First-principles data

With PBE, we obtain for Cr4AlN3 (P6_3/mmc) (remark: doubtful: it includes the strain energy of another functional's geometry) an E_f of -0.33 eV/atom.
Calculations on Si4GeSn3 (Cmm2) (+0.8% isotropic strain within the (001) plane) with r2SCAN yield a density of electronic states g(E) within roughly 0.2 eV on either side of the Fermi level of 0.014 states/eV per atom, an energy relative to the unstrained structure of 1.158 meV/atom and a mean in-plane stress (negative in compression) of 0.948 GPa.
With LDA, we obtain for PtNiGeSi (Pmn2_1) (+3% strain along the [010] axis, no transverse cell relaxation) a density of electronic states g(E) within roughly 0.2 eV on either side of the Fermi level of 0.271 states/eV per atom and a stress along the uniaxial loading direction (positive for tension) of 7.055 GPa.
With PBEsol, we obtain for SnSi7 (P-4m2) (at the lattice parameters of GeSi7) (remark: doubtful: the gap is so narrow that the bands may be crossed or inverted) a calculated direct gap Eg,dir of 0.151 eV.
With PBE+D3(BJ), we obtain for NbMo2ReS8 (P-6m2) an E_f of -0.88 eV/atom.
Calculations on Mo2SeTe3 (P3m1) with HSE06 yield a calculated band gap of 0.87 eV.
Calculations on GeCS4 (I-4) with WC yield a calculated direct gap Eg,dir of 2.136 eV.
With LDA, we obtain for ReMoS2Te2 (P3m1) a density of electronic states g(E) within roughly 0.2 eV on either side of the Fermi level of 0.417 states/eV per atom.